Calculated properties

1. B2 PdAl (Pm-3m), Mo substituting for Pd, 1 in 16: TM (remark: doubtful: it includes the strain energy of another functional's geometry) substitution energy 1.5 eV
2. BaAg₂SiSe₂Te₂ (C2, monoclinic), As_{Se} center, 1 of 8 replaced: MACE-MPA-0+D3(BJ) (machine-learned potential) substitution energy 1.2 eV
3. In₂Ga₂PSb₃ (Amm2, orthorhombic), Ge_{Ga} center (next to 4 Sb), 1 of 8 replaced: SCAN+rVV10 (remark: doubtful: it includes the strain energy of another functional's geometry) substitution energy 0.8 eV
4. pseudowollastonite-type strontium metasilicate, Au_{Si} center (site 2 of 2), 1 of 6 replaced: DFT-PBEsol substitution energy 11.1 eV